Computed values

| compound | method | result |
|---|---|---|
| film of Cmcm Zr₃AlN(021) on Fm3̄m NdN(100) | r2SCAN+rVV10 | shortest interatomic distance across the interface 1.95 Å; interfacial dipole 1.44 eV |
| film of P6₃/mmc Nb₂GaC(0001) on 6H SiC(0001)B | r2SCAN+rVV10 | shortest interatomic distance across the interface 2.38 Å; interfacial dipole -0.25 eV |
| Fm-3m Rh(111) on I4/mmm Ba2ZrS4(001) | r2SCAN+rVV10 | shortest interatomic distance across the interface 2.27 Å; interfacial dipole 2.45 eV |
| film of P3̄m1 PtSe₂(0001) on Pnma SrV₂O₆(100) | r2SCAN+rVV10 | shortest interatomic distance across the interface 2.90 Å; interfacial dipole -1.36 eV |
| film of I4/mmm VNi₃(001) on P2₁3 ZrOS(100) | r2SCAN+rVV10 | shortest interatomic distance across the interface 1.89 Å; interfacial dipole 0.55 eV |
| C2/m Lu2Si2O7(110) on Fd-3m Si(111) | r2SCAN+rVV10 | shortest interatomic distance across the interface 1.79 Å |
| Pnma NiGe(001) on I-42d SiO2(110) | r2SCAN+rVV10 | shortest interatomic distance across the interface 1.81 Å |
| film of Im3̄m W(111) on P6₃/m Ca₅P₃O₁₂F(0001) | r2SCAN+rVV10 | shortest interatomic distance across the interface 2.10 Å; interfacial dipole 1.71 eV |
| Pm-3n Cr3Si(100) on I41/amd ZrSiO4(110) | r2SCAN+rVV10 | shortest interatomic distance across the interface 1.93 Å; interfacial dipole -0.36 eV |
| P6/mmm TaB2(10-11) on I-42d CuGaTe2(110) | r2SCAN+rVV10 | shortest interatomic distance across the interface 2.11 Å; interfacial dipole 0.05 eV |
| P42/mnm MoO2(100) on P63/m AcBr3(10-10) | r2SCAN+rVV10 | shortest interatomic distance across the interface 2.61 Å; interfacial dipole 0.22 eV |
| film of Fm3̄m Co(100) on P4/nmm SnO(001) | r2SCAN+rVV10 | shortest interatomic distance across the interface 2.58 Å; interfacial dipole 0.63 eV |